r2SCAN+rVV10 gives AuBi2 [Pa-3] an energy of formation including the spin-orbit interaction of 0.026 eV/atom.
r2SCAN+rVV10 gives K3Pm3US8 [R-3m] (remark: 4f levels left out) an energy of formation including the spin-orbit interaction of -2.075 eV/atom.